{"formula": "hydroxylated monoclinic HfO2(-111), with 2.3 terminal OH and 2.3 bridging OH per nm²", "case": "recoil ejection of OH from the surface, OH with 1 O-Hf bond to the surface given 6.542 eV of translational energy straight out along the normal, its O starting 0.57 Å under the highest atom, single run in a 1.31 nm² cell at 0 K", "xc": "r2SCAN molecular dynamics", "gain in potential energy (at 67.34 fs) [eV]": 5.20}
{"formula": "(0001)-oriented graphite", "case": "one impact of a neutral 5 eV Ar atom, target at 0 K, bombarded at 60° to the normal, line of incidence 1.62 and 0.99 Å from two C atoms in the top surface plane, depth zero at the highest host atom, negative on the vacuum side", "xc": "r2SCAN molecular dynamics", "remark": "the total energy wasn't well conserved; one trajectory, not a mean", "gain in potential energy (at 88.4 fs) [eV]": 0.90, "gain in potential energy (at 104 fs) [eV]": 0.74, "gain in potential energy (at 119.6 fs) [eV]": 0.63, "gain in potential energy (at 150.7 fs) [eV]": 0.65, "gain in potential energy (at 166.3 fs) [eV]": 0.42, "gain in potential energy (at 207.9 fs) [eV]": 0.10}
{"formula": "pristine W(110)", "case": "one impact of a neutral 25 eV Ar atom, normal impact on a slab at 0 K, aimed 0.1 Å off center in the widest gap between top atoms, with top W atoms 1.57 and 1.73 Å off the incident axis, signed depth from the topmost host atom, negative outward", "xc": "r2SCAN molecular dynamics", "remark": "one trajectory, not a mean", "gain in potential energy (at 423.4 fs) [eV]": 6.75}
{"formula": "pristine Pt(111)", "case": "one impact of a neutral 6.8 eV Xe atom, target at 0 K, bombarded at 45° to the normal, line of incidence 1.30 and 0.93 Å from two Pt atoms in the top surface plane, depth zero at the highest host atom, negative on the vacuum side", "xc": "r2SCAN molecular dynamics", "remark": "one trajectory, not a mean", "gain in potential energy (at 403.5 fs) [eV]": 1.01}
{"formula": "F-passivated 2×1 Si(100) surface with each dimer atom capped by a single F", "case": "one impact of a neutral 25 eV Ar atom, incident along the normal, aimed at a point 0.1 Å from the highest atom, which is F, on a line that passes 0.11 Å from F 1.5 Å above the top and 0.60 Å from Si at the top, slab at 0 K, depths below the host's highest atom, negative above it", "xc": "r2SCAN molecular dynamics", "remark": "one trajectory, not a mean", "gain in potential energy (at 1.2 fs) [eV]": -0.01, "gain in potential energy (at 7.1 fs) [eV]": 0.14, "gain in potential energy (at 13.1 fs) [eV]": 2.06, "gain in potential energy (at 19.9 fs) [eV]": 10.45, "gain in potential energy (at 21.6 fs) [eV]": 11.56, "gain in potential energy (at 47 fs) [eV]": 6.08}
{"formula": "Si0.5Ge0.5(100)-2×1 passivated with one chlorine atom per dimer atom", "case": "one impact of a neutral 25 eV Ar atom, incident along the normal, aimed at a point 0.1 Å from the middle of the widest gap between the top atoms, on a line that passes 1.85 Å from Ge 1.2 Å below the top and 0.23 Å from Ge 2.5 Å below the top, slab at 0 K, depths below the host's highest atom, negative above it", "xc": "r2SCAN molecular dynamics", "remark": "one trajectory, not a mean", "gain in potential energy (at 1.2 fs) [eV]": -0.03, "gain in potential energy (at 7.1 fs) [eV]": 0.03, "gain in potential energy (at 13 fs) [eV]": 0.31, "gain in potential energy (at 19 fs) [eV]": 0.86, "gain in potential energy (at 25 fs) [eV]": 1.15, "gain in potential energy (at 31.1 fs) [eV]": 0.89}
{"formula": "bare α-quartz SiO2(0001), closed by siloxane bridges", "case": "recoil ejection of Si from the surface, outward normal impulse on the silicon atom, bound to the surface via 4 oxygen neighbors and recessed 0.63 Å from the highest atom, recoil energy 26.31 eV, one trajectory in a 1.44 nm² cell at 0 K", "xc": "r2SCAN molecular dynamics", "gain in potential energy (at 37.79 fs) [eV]": 18.90, "gain in potential energy (at 48.19 fs) [eV]": 20.35, "gain in potential energy (at 58.22 fs) [eV]": 21.25, "gain in potential energy (at 71.94 fs) [eV]": 22.04, "gain in potential energy (at 84.36 fs) [eV]": 22.69}
{"formula": "bare Cu(111)", "case": "one impact of a neutral 15 eV Ar atom, incident along the normal, aimed at a point 0.1 Å from the highest Cu atom, on a line that passes 0.10 Å from Cu at the top and 1.36 Å from Cu 2.1 Å below the top, slab at 0 K, depths below the host's highest atom, negative above it", "xc": "r2SCAN molecular dynamics", "remark": "one trajectory, not a mean", "gain in potential energy (at 79.2 fs) [eV]": 6.34, "gain in potential energy (at 98 fs) [eV]": 6.46, "gain in potential energy (at 116.7 fs) [eV]": 7.65, "gain in potential energy (at 157 fs) [eV]": 7.80}
{"formula": "β-Si3N4(0001) with 6.0 Si-H and 6.0 NH per nm²", "case": "recoil ejection of H from the surface, kick along the outward normal to the H atom, which has 1 H-Si bond to the surface and is outermost, 1.50 nm² cell at 0 K, one trajectory after a recoil of 4.375 eV", "xc": "r2SCAN molecular dynamics", "gain in potential energy (at 1.94 fs) [eV]": 1.00, "gain in potential energy (at 4.3 fs) [eV]": 2.41, "gain in potential energy (at 7.55 fs) [eV]": 3.35, "gain in potential energy (at 11.97 fs) [eV]": 3.76, "gain in potential energy (at 17.65 fs) [eV]": 3.97}
{"formula": "1L-MoS2", "case": "one impact of a neutral 25 eV Ar atom, normally incident, aimed 1.44 Å from one top-layer S atom and 1.89 Å from another, substrate temperature 0 K, depths relative to the highest substrate atom, negative above it", "xc": "r2SCAN molecular dynamics", "remark": "one trajectory, not a mean", "gain in potential energy (at 1.2 fs) [eV]": -0.02, "gain in potential energy (at 7.1 fs) [eV]": 0.10, "gain in potential energy (at 13.1 fs) [eV]": 0.97, "gain in potential energy (at 19.2 fs) [eV]": 4.28, "gain in potential energy (at 26.3 fs) [eV]": 10.26, "gain in potential energy (at 38.3 fs) [eV]": 15.93}